[TPSS] cubic VFe2Al (space group Fm-3m): cell volume per atom = 11.3 Å³/atom
[LDA] hexagonal cesium platinide (space group P63/mmc): cell volume per atom = 31.4 Å³/atom